Computed values

[optPBE-vdW] ScZnNiIn (F4̄3m): elastic constant C44 = 57.32 GPa, Poisson's ratio (Hill average) = 0.338, longitudinal speed of sound in a polycrystal = 4.443 km/s, transverse speed of sound in a polycrystal = 2.196 km/s, elastic Debye temperature = 286.3 K